Calculated properties

- the reaction Mo(C6H6)2(g) + 9 CH3OH(g) → Mo(s) + 9 CO(g) + 12 CH4(g): ωB97M-V with measured sublimation enthalpies (remark: this method missed its lab check) reaction enthalpy at 298 K -4.43 eV